Simulation summary

Task: estimate the HSEsol result for a Sr₂ScBiO₆(11-20) slab (space group R-3) (8.7 Å thick).
Answer: electron affinity 4.18 eV

Q: What does PBEsol give for a hafnium monoboride(001) slab (space group Cmcm) (6.4 Å thick)?
A: The surface energy is 2.96 J/m2.

Task: estimate the PET-OMat-S (machine-learned potential) result for CoPd2Pt2Ni4 (space group Imm2).
Answer: shear modulus (Hill average) 73.21 GPa, Young's modulus (Hill average) 194.1 GPa, highest zone-centre vibration of the computed cell 229.3 cm⁻¹, energy of mixing from CoPt4Ni4 and CoPd4Ni4 in the I4/mmm structure -6.302 meV/atom, Poisson's ratio (Hill average) 0.325 and longitudinal speed of sound in a polycrystal 4.726 km/s

Task: estimate the r²SCAN+D3(BJ)-ATM result for a neutral S-on-Sn antisite in a sheet of ZrSnS4 (36-atom cell) (remark: doubtful).
Answer: electron affinity 5.41 eV

Q: What does HSE06 give for C substituting for N (site 4 of 6) in TiVW4N6 (space group Pm) (1 in 12)?
A: The density of states within about 0.4 eV of the Fermi level is 0.317 states/eV per atom.

Q: What does r²SCAN+SOC give for the (110) surface of Ca2Ag (space group Pnma) (7.1 Å film)?
A: The work function is 2.97 eV.

Q: What does PBEsol give for a Mo₂GaC(11-20) slab (space group R3m) (7.5 Å thick)?
A: The density of states within about 0.2 eV of the Fermi level is 0.702 states/eV per atom.

Task: estimate the B3PW91 result for Fr₂LiInCl₆ (space group Fm-3m).
Answer: computed widest gap near the Fermi level 4.553 eV and computed gap between filled and empty levels 4.553 eV

Q: What does HISS+SOC give for the (100) surface of AuAgIn (space group I4mm) (10.7 Å film)?
A: The density of states within about 0.2 eV of the Fermi level is 0.260 states/eV per atom.

Q: What does HSEsol give for a neutral H interstitial in Mo3VS6Se2 (space group P-6m2) (36-atom cell) (remark: doubtful)?
A: The net spin moment of the cell is 0.500 μB and the largest spin moment on one atom is 0.246 μB.

Task: estimate the rVV10 result for Hf₄Se₇S (space group Pm).
Answer: formation energy -1.32 eV/atom

Q: What does PBEsol give for a cadmium atom occupying a copper lattice site (Cd_Cu) in cuprous chromite (space group Cmcm) (1-in-8 replacement)?
A: The substitution energy is 0.83 eV.

Q: What does HSE06 give for a (001)-cut slab of CsNaZnS₂ (around 8 Å in thickness, indices relative to the ordered structure's axes, outermost S exchanged for Te)?
A: The ionization energy is 5.32 eV.

Task: estimate the r²SCAN+D3(BJ) result for a neutral oxygen vacancy defect (Vac_O) (site 2 of 6) in La₃LuO₆ (space group Pm) (supercell of 30 atoms).
Answer: computed widest gap near the Fermi level 3.165 eV and computed gap between filled and empty levels 0.510 eV

Q: What does HSE06 give for an YLuO₃(0001) slab (space group R-3) (9.9 Å thick)?
A: The computed band gap is 3.53 eV.

Task: estimate the r²SCAN+SOC result for Sc₈As₃PSb₄ (space group I4/mmm).
Answer: formation energy -1.31 eV/atom